At the r2SCAN+rVV10 level, Sn (100) on top of ScPO4 (100) (zircon type) shows an equilibrium interfacial distance d_0 of 2.47 Å.
At the r2SCAN+rVV10 level, Ir (111) on top of YAlO3 (010) (orthorhombic perovskite type) shows an equilibrium interfacial distance d_0 of 2.06 Å.